First-principles data

| formula | case | method | remark | initial-state ΔBE(O 1s) vs. the O mean in the defect-free film [eV] | O 1s BE shift (initial state only, same atom, defective minus pristine) [eV] |
|---|---|---|---|---|---|
| am-InGaZnO4 | O atom (bonded to 2 In, 1 Ga and 1 Zn; to 1 In, 1 Ga and 1 Zn without the defect; 2.78 Å from the defect) at an O vacancy holding two H (charge 0; as two H on metals; the missing O was bonded to 3 In and 1 Zn; nearest metals In at 2.1 Å, In at 2.3 Å, Zn at 2.3 Å, In at 2.4 Å and Zn at 2.9 Å) | r²SCAN | not checked against measurements; a learned potential made the glass; includes a lasting rearrangement of the glass; with the core hole its sign may differ | -0.11 | -0.16 |